With HSE06 on r²SCAN geometries, we obtain for Fe_Al at the (111) intrinsic stacking fault in AlAs (F-43m) (net charge 0 e) (remark: not checked against measurements) a segregation energy (on the site nearest the fault plane, negative if bound) of -0.007 eV and a segregation energy (on the lowest site near the fault, negative if bound) of -0.014 eV. Calculations on a Zn atom (with a share of the trapped electrons; neighbours O at 1.93, 2.01 and 2.13 Å; nearest metal Zn at 2.66 Å; 1.6 Å from the defect) at an O vacancy (charge 0; the missing O was bonded to 1 In and 3 Zn; nearest metals Zn at 1.6 Å, Zn at 1.7 Å, In at 2.2 Å, Zn at 2.6 Å and Zn at 3.1 Å) in amorphous In-Zn-O with In:Zn = 1:5 with r²SCAN (remark: such values missed their lab check; a learned potential made the glass) yield a quadrupole coupling C_Q of ⁶⁷Zn of -17.0 MHz and a field-gradient asymmetry η of 0.62. With transition-state theory on HSE06-D3(BJ)//r²SCAN+rVV10, we obtain for the reaction N-H* + Ru(tmm)(CO)3 → N-Ru(CO)3(tmm·H)* (Ru(tmm)(CO)3 = tricarbonyl(trimethylenemethane)ruthenium) at a full inhibitor layer of butanal (bound by butanal → C4H8O*; 0.9 per nm²) on amorphous Si3N4 with 4.3 NH2 and 4.3 NH per nm² (1.16 nm² cell, gas at 10 Pa) (remark: not checked against measurements; from a constrained structure, not a true saddle; its edge-sharing tetrahedra may be unusually reactive; one patch of a glass that a learned potential made; the product can fall back, so it assumes a further step that takes 1 s; the slab has a lower form; the true top may be higher; with estimated vibrations) a log10 of the net rate per site in s⁻¹, ignoring competing reactions (150 °C) of -9.2, a log10 of the net rate per site in s⁻¹, ignoring competing reactions (250 °C) of -10.0 and a log10 of the net rate per site in s⁻¹, ignoring competing reactions (350 °C) of -10.6. Calculations on an isolated pair of neutral Ar and Rb atoms (lowest electronic state found, relative to the separate atoms) with scalar-relativistic Hartree-Fock (remark: not checked against measurements) yield an interaction energy (0.2 Å apart) of 12091.3 eV, an interaction energy (0.25 Å apart) of 7397.4 eV, an interaction energy (0.3 Å apart) of 4833.8 eV, an interaction energy (0.35 Å apart) of 3351.1 eV, an interaction energy (0.4 Å apart) of 2426.7 eV and an interaction energy (0.45 Å apart) of 1751.1 eV. Calculations on the bond-breaking step that turns adsorbed CH3C(CH2)NCCHN into adsorbed CH3C(CH)NCCHN plus hydrogen adatom on Al/Co-terminated CoAl(110) with harmonic transition-state theory on rev-vdW-DF2 (remark: this method missed its lab check on barriers) yield a log10 of the forward rate constant in s⁻¹ (200 °C) of 11.6, a log10 of the forward rate constant in s⁻¹ (300 °C) of 12.0, a log10 of the forward rate constant in s⁻¹ (400 °C) of 12.2 and a log10 of the backward rate constant in s⁻¹ (300 °C, per site at unit coverages) of 7.8. Calculations on a T-phase (P42/nmc) ZrO2 (101) film with 8 layers of metal ions and vacuum on both sides (Miller indices referred to a 3.6 × 3.6 × 5.2 Å cell, clean surface) with r²SCAN+rVV10 (remark: this method missed its lab check) yield a change from the bulk in the spacing between cation layers 1 and 2 (counted from the surface, mean of both faces) of -1.8 %, a change from the bulk in the spacing between cation layers 2 and 3 (counted from the surface, mean of both faces) of -0.2 %, a change from the bulk in the spacing between cation layers 3 and 4 (counted from the surface, mean of both faces) of -0.2 % and a change from the bulk in the spacing between cation layers 4 and 5 (counted from the surface, mean of both faces) of -0.1 %. Calculations on the F-43m InP host with silicon incorporated at 1.56% of the indium lattice positions (3.1×10²⁰ cm⁻³) (neutral dopant in a periodic supercell, lattice parameters fixed at undoped r2SCAN+rVV10 values, -43m site symmetry) with r²SCAN (remark: not checked against measurements) yield a mean nearest-neighbor distance of Si of 2.309 Å, a displacement of Si from the lattice site of 0.00 Å and a mean nearest-neighbor distance of the replaced atom in the undoped host of 2.549 Å. With r²SCAN, we obtain for F-doped Σ9 (221)[1-10] symmetric tilt grain boundary of fcc Ir (one segregated atom for every 0.89 nm² of boundary) (remark: only its sign was checked against measurements) a Rice-Wang change in the work of separation per solute atom (negative if embrittling) (solute at its most stable site on either fracture surface) of -3.12 eV and a change in the work of separation per area (solute at its most stable site on either fracture surface) of -0.56 J/m². With HSE06+rVV10 on r²SCAN+rVV10 geometries, we obtain for one Pt atom on substrate-free monolayer 1H-MoTe2 with an isolated O_Te point defect in the top Te sublayer (remark: the same calculation in r2SCAN+rVV10 missed its lab check) a binding energy (at its deepest site, against the free atom, positive if bound) of 4.12 eV, an energy relative to the free atom (at the transition state for passing through) of -2.60 eV, an energy relative to an adatom on the pristine sheet (at its deepest site) of -0.61 eV and an energy relative to an adatom on the pristine sheet (at the transition state for passing through) of 0.90 eV. With HSE06, we obtain for Ni on Ga's site in zinc-blende GaP (F-43m) (remark: less sure for a partly filled d or f shell; this method missed its lab check) a transition level above valence band (0/-1) of 0.40 eV, a transition level below conduction band (0/-1) of 1.86 eV, a transition level above valence band (-1/-2) of 1.68 eV and a transition level below conduction band (-1/-2) of 0.58 eV. In the lab, GaP (F-43m) shows a defect level above the valence band of 0.51 eV (for Ni, acceptor, one of two levels), a defect level below the conduction band of 0.82 eV (for Ni, acceptor, one of two levels), a defect level above the valence band of 1.55 eV (for Ni, double acceptor (-/=)) and a defect level below the conduction band of 0.82 eV (for Ni, second acceptor, substitutional, DLTS and transient capacitance). With HSE06 on r²SCAN geometries, we obtain for crystalline InAs (F-43m) containing 6.25 Te_As impurities per hundred As sites (1.1×10²¹ cm⁻³) (ordered doping with neutral centers, lattice parameters constrained to undoped r2SCAN+rVV10 values, excluding spin-orbit coupling) (remark: this method missed its lab check; the sampled k-points may miss some valleys) a rise of the absorption edge (undoped host with as many electrons in jellium) of 1.578 eV, an optical effective mass (undoped host with as many electrons in jellium) of 0.248 m_e and a unscreened plasma energy (undoped host with as many electrons in jellium) of 2.49 eV. Calculations on the reaction Me-amd* + NH3* → HMe-amd* + NH2* on Cu(111) (HMe-amd: N,N'-dimethylacetamidine, Me-amd: N,N'-dimethylacetamidinate) with RPBE//rev-vdW-DF2 yield an activation barrier from the separately adsorbed reactants of 0.93 eV. Calculations on an In atom (bonded to 6 O at 2.09 to 2.30 Å) in amorphous In-Ga-O with In:Ga = 3:1 (defect-free quenched configuration #1) with r²SCAN with semicore states (remark: such values missed their lab check, which had only other elements; a learned potential made the glass) yield a quadrupole coupling C_Q of ¹¹⁵In of 132 MHz. Calculations on a N interstitial (N_i) in ceria (CeO2) (Fm-3m) with G₀W₀@r²SCAN + r²SCAN relaxation energies (remark: a lower state may be missing; r2SCAN misplaces the host's 4f levels; the host's gap may be too narrow; not converged with the cell's size; not checked against measurements) yield a transition level above valence band (+3/+2) of 0.95 eV and a transition level above valence band (+2/+1) of 1.55 eV. Calculations on zinc blende AlN co-doped with 16.7% Ca and 8.33% Ta on the cation sites (zero pressure, one Al36Ca8Ta4N48 SQS) with r²SCAN+rVV10 (remark: not checked against measurements) yield a lattice constant a of 4.538 Å. With B2GP-PLYP-D3(BJ)//ωB97X-D3(BJ), we obtain for the gas-phase dissociative ionization e⁻ + CuCl(vtms) → CuCl + SiMe3(vinyl)⁺ + 2 e⁻ (vtms: vinyltrimethylsilane) (remark: not checked against measurements) a thermochemical threshold energy at 0 K of 11.11 eV. Calculations on the gas-phase dissociative ionization e⁻ + InBr3(CO) → InBr2(CO)⁺ + Br + 2 e⁻ with r²SCAN-D4//ωB97X-D3(BJ) (remark: not checked against measurements) yield a thermochemical threshold energy at 0 K of 10.79 eV. Calculations on ZnO (P63mc) with Nb on 2.08% of the Zn sites (8.8×10²⁰ cm⁻³) (periodic array of neutral dopants, at the undoped r2SCAN lattice, site symmetry m, no spin-orbit coupling) with LAK on r²SCAN geometries (remark: the same calculation in HSE06 missed its lab check; another form is close in energy, and other methods may prefer it) yield a calculated change in the band gap on doping (between the host-like band edges) of 0.002 eV. With r²SCAN, we obtain for Sc at the In position (Sc_In) in bixbyite In2O3 (Ia-3) (0 charge state, on the indium site with 6 oxygen neighbors between 2.13 and 2.23 Å) (remark: such values missed their lab check, which had only other elements) an initial-state In 3d binding-energy shift from the perfect crystal (mean over 2 atoms 3.3 Å from the defect's centre) of 0.01 eV, an initial-state In 3d binding-energy shift from the perfect crystal (mean over 4 atoms 3.4 Å from the defect's centre) of -0.01 eV and an initial-state In 3d binding-energy shift from the perfect crystal (one atom 3.8 Å from the defect's centre) of 0.00 eV. Calculations on the reaction [C2H5S]* + HfCp(NMe2)3 → NMe2* + [C2H5S]Hf(C5H5)(NMe2)2 (HfCp(NMe2)3 = (cyclopentadienyl)tris(dimethylamido)hafnium) at a full inhibitor layer of ethanethiol (bound by EtSH + OH* → C2H5S* + H2O; 3.3 per nm²) on amorphous HfO2 with 6.7 OH per nm² (1.19 nm² cell) with rev-vdW-DF2//r²SCAN+rVV10 (remark: not checked against measurements; one patch of a glass that a learned potential made) yield a reaction energy (from the separated reactants to the adsorbed products) of -0.39 eV. With scalar-relativistic r²SCAN, we obtain for a two-atom system of uncharged Kr and Cs in free space (lowest-energy electronic state found) a highest occupied orbital energy (0.7 Å apart) of -2.97 eV, a highest occupied orbital energy (0.8 Å apart) of -2.61 eV, a highest occupied orbital energy (0.9 Å apart) of -2.32 eV, a highest occupied orbital energy (1 Å apart) of -2.01 eV, a highest occupied orbital energy (1.1 Å apart) of -2.70 eV and a highest occupied orbital energy (1.2 Å apart) of -2.86 eV. Calculations on the gas-phase reaction GeH3(OiPr) → GeH2 + iPrOH with PBE0-D3(BJ) yield a magnitude of the transition state's imaginary frequency of 1486 cm-1, a Ge-H distance in the transition state (breaking bond) of 1.612 Å, a Ge-O distance in the transition state (breaking bond) of 1.994 Å and a O-H distance in the transition state (forming bond) of 1.382 Å. With PW6B95-D3(BJ)//ωB97X-D3(BJ), we obtain for the gas-phase ligand exchange Ir(Me-amd)(CO)2 + BH3 → IrH(CO)2 + BH2N(C(CH3)(NCH3))(CH3) (Me-amd: N,N'-dimethylacetamidinate) (remark: not checked against measurements) a transition-state enthalpy at 298 K (relative to the separated reactants, singlet path, step 2 of 2) of -154.6 kJ/mol. Calculations on an O atom (bonded to 2 In and 2 Zn; 3.44 Å from the defect) at interstitial H (charge -1; as a hydroxyl; nearest metals Zn at 2.4 Å, Zn at 2.6 Å, In at 2.8 Å, In at 2.8 Å and In at 2.9 Å) in amorphous InGaZnO4 with r²SCAN (remark: such values missed their lab check; a learned potential made the glass; it may ionize in a larger cell; metals trap two of the electrons, and in HSE06 such forms are almost never as stable as charge +1) yield a quadrupole coupling C_Q of ¹⁷O of -1.91 MHz and a field-gradient asymmetry η of 0.80. Calculations on C at the O position (C_O) in rutile SnO2 (q = +4, off-site relaxation to a geometry resembling C_i + neighboring vacancy) with r²SCAN yield a distance from C to O (the nearest O among the neighbors of C and of its starting site) of 1.29 Å, a stretching force constant between C and O (the nearest O among the neighbors of C and of its starting site) of 32.3 eV/Å², a distance from C to O (the 2nd to 3rd nearest O among the neighbors of C and of its starting site) of 1.30 Å, a stretching force constant between C and O (the 2nd to 3rd nearest O among the neighbors of C and of its starting site) of 29.7 eV/Å², a distance from C to O (the 4th nearest O among the neighbors of C and of its starting site) of 2.56 Å and a stretching force constant between C and O (the 4th nearest O among the neighbors of C and of its starting site) of -1.1 eV/Å². Calculations on [Ru(C2H3N3)(OH)(H2O)4]²⁺(aq) (octahedral, doublet, ligand bound by 1 ring N, protonated at ring N; ligand, in any protonation state: 1,2,4-triazole) with ωB97M-V/SMD//B3LYP-D4 with 12 explicit outer waters yield a total intrinsic atomic orbital charge on the outer waters of 0.52 e. With r²SCAN, we obtain for an O atom (bonded to 3 In and 1 Ga at 1.89 to 2.32 Å) in In-Ga-Zn oxide (amorphous, 3:1:2 metal atomic ratio) (defect-free quenched configuration #6) (remark: such values missed their lab check; a learned potential made the glass) a quadrupole coupling C_Q of ¹⁷O of 1.62 MHz and a field-gradient asymmetry η of 0.53. With a collision-limit estimate on PBE0-D3(BJ), we obtain for the gas-phase reaction Ni(allyl)(hfac) → Ni(allyl) + hfac (hfac: hexafluoroacetylacetonato) (remark: not checked against measurements) a log10 of an upper bound on the high-pressure rate constant in s⁻¹ (200 °C) of -30.4, a log10 of an upper bound on the high-pressure rate constant in s⁻¹ (300 °C) of -21.4 and a log10 of an upper bound on the high-pressure rate constant in s⁻¹ (400 °C) of -15.0. Calculations on SiCO glass without hydrogen (carbon content 9 at.%, represented by Si42C10O64) (for a set of 5 structural models, each with 116 atoms) with rev-vdW-DF2 on r²SCAN+rVV10 geometries (remark: the glass is a bond-switching model) yield a calculated median gap at Γ with tail states of 4.44 eV. Calculations on the reaction [C2H5S]* + Ru(EtCp)2 → EtCp* + [C2H5S]Ru(EtCp) (Ru(EtCp)2 = bis(ethylcyclopentadienyl)ruthenium) at a full inhibitor layer of diethyl sulfide (bound by Et2S → C2H5S* + C2H5*; 2.5 per nm²) on bare Ru(0001) (1.57 nm² cell, gas at 10 Pa) with transition-state theory on optB88-vdW//r²SCAN+rVV10 (remark: not checked against measurements; from a constrained structure, not a true saddle; with estimated vibrations) yield a log10 of the net rate per site in s⁻¹, ignoring competing reactions (150 °C) of -21.9, a log10 of the net rate per site in s⁻¹, ignoring competing reactions (250 °C) of -19.0 and a log10 of the net rate per site in s⁻¹, ignoring competing reactions (350 °C) of -15.4. With LC-ωPBE-D3(BJ)/SMD//B3LYP-D4, we obtain for the aqueous cleavage of the Ga-As bond of Ga(OH)2(H2O)-AsH2 (a cluster model of GaAs) by H3PO4 (4 further explicit waters, etchant at 1 mol/L, a path on which the metal first binds the new group) (remark: this method missed its lab check; includes the metal's uptake of water; the metal may hold too few waters) a Gibbs energy of the reactant complex relative to the separated reactants (25 °C) of -21.2 kJ/mol, a Gibbs energy of the first transition state relative to the separated reactants (Ga-O forms, 25 °C) of 9.5 kJ/mol, a Gibbs energy of the first intermediate relative to the separated reactants (with the bond whole and a new group other than water on the metal, 25 °C) of -36.6 kJ/mol, a Gibbs energy of the second transition state relative to the separated reactants (2 H transfers, 25 °C) of 28.1 kJ/mol, a Gibbs energy of the second intermediate relative to the separated reactants (with the bond whole and a new group other than water on the metal, 25 °C) of -23.0 kJ/mol and a Gibbs energy of the third transition state relative to the separated reactants (Ga-As breaks, 25 °C) of -7.9 kJ/mol. With PBEsol on r²SCAN geometries, we obtain for a single interstitial Mo atom in a-MoN (relaxed from the largest voids, site-averaged) (remark: the same calculation in r2SCAN missed its lab check; a learned potential made the glass; some hops don't start from their lowest state; single hops understate the barrier to diffusion) a barrier of the easiest single hop of 1.22 eV and a solution energy at the easiest hop's saddle (against bulk Mo) of 1.24 eV.